DFT results

Calculations on a Ga atom (bonded to 6 O; to 5 O without the defect; 3.96 Å from the defect) at interstitial H (charge -1; as H on metal; nearest metals Zn at 1.7 Å, Zn at 1.7 Å, Ga at 2.5 Å, Zn at 3.0 Å and Ga at 3.2 Å) in amorphous mixed oxide of indium, gallium and zinc in the atomic proportions 1:1:2 with LAK on r2SCAN geometries (remark: such values missed their lab check; a learned potential made the glass; usually not the lowest form at this charge) yield a quadrupole coupling C_Q of ⁷¹Ga of 10.7 MHz.